## AgCuSO₄ (#82)
rVV10 results
remark: doubtful: the gap is so narrow that the bands may be crossed or inverted
calculated bandgap energy: 0.04 eV

## C₂H₆Zn (#14)
HSE06+D3 results
calculated bandgap energy: 5.46 eV

## fluorite-type AuIn₂, +3% biaxial strain in the (110) plane
HISS+SOC results
calculated bandgap energy: 0.00 eV
lab value: unstrained AuIn2 (Fm-3m): band gap 0 eV (a metal, no gap)

## Cu₄PbSiS₄Se₂ (#8), -1.2% biaxial strain in the (001) plane
HISS results
remark: doubtful
calculated bandgap energy: 0.30 eV

## rock salt cadmium telluride (#225), -1.5% biaxial strain in the (111) plane
HSE06 hybrid DFT results
calculated bandgap energy: 0.00 eV
lab value: unstrained CdTe (F-43m): band gap 1.49 eV (300 K)

## Sc₃CoGa₃Ge₂ (#189), +0.75% uniaxial strain along [1-100]
HSE12s results
calculated bandgap energy: 0.00 eV

## Cd₃PtGa₃Ge₂ (#189), at 9 GPa
MS-B86bl results
calculated bandgap energy: 0.00 eV

## BaCaTi₂O₆ (#25), +2.4% biaxial strain in the (100) plane, other dimensions held
TASK results
calculated bandgap energy: 3.34 eV

## C₆H₆IN (#11)
rVV10 results
calculated bandgap energy: 3.37 eV

## TiWPt₂Si₂ (#11)
MS0 results
calculated bandgap energy: 0.00 eV

## Ca₂Mg₂SiGe (#26)
M06-SX results
calculated bandgap energy: 0.26 eV

## C₄H₄N₈ (#14), at 1.5 GPa
DD-RSH-CAM results
calculated bandgap energy: 4.85 eV

## Ca₂MoO₅ (#5)
DFT-LDA results
calculated bandgap energy: 3.02 eV

## PrFe₂C₂ (#139)
DFT (PBEsol) results
calculated bandgap energy: 0.00 eV

## Hf₂GaN (#166), -0.5% uniaxial strain along [11-20]
r2SCAN meta-GGA results
calculated bandgap energy: 0.00 eV

## WSeTe (#164)
HSE06+D3(BJ) results
calculated bandgap energy: 0.91 eV

## Na₃NO₃Se (#161)
r2SCAN meta-GGA results
calculated bandgap energy: 3.22 eV

## cubic YOH (#216)
HSE06 hybrid DFT results
calculated bandgap energy: 5.02 eV
lab value: YOH (fcc): optical gap 3.6 eV (film, direct allowed transitions, approximate value)

## IrCoZn₆ (#25)
HSE06 hybrid DFT results
calculated bandgap energy: 0.00 eV

## Mg₄ZrAg₅ (#123), +1% biaxial strain in the (110) plane
HSE06 hybrid DFT results
calculated bandgap energy: 0.00 eV

## LaIrGa₅ (#123)
DFT (PBEsol) results
calculated bandgap energy: 0.00 eV

## Ca₂SbH (#129)
PBE0 results
calculated bandgap energy: 1.62 eV

## Tl₂NbBr₆ (#12)
DFT (PBEsol) results
calculated bandgap energy: 0.00 eV

## ZnIn₃AsSe₄ (#1), P1 order with 39% unlike pairs
r2SCAN meta-GGA results
calculated bandgap energy: 1.11 eV